Simulation summary

Calculations on ordered Hg0.5Cd0.25Zn0.25O in I-42m, tetragonal with PET-OMat-S (machine-learned potential) (remark: doubtful: the cell is unstable against strain in DFT) yield an arithmetic mean of the Voigt and Reuss shear moduli of 16.69 GPa, a Young's modulus E in the Hill approximation of 47.22 GPa, an elastic modulus C11 of 104.2 GPa, an elastic modulus C12 of 84.09 GPa, an elastic modulus C13 of 86.64 GPa and an elastic modulus C33 of 109.2 GPa.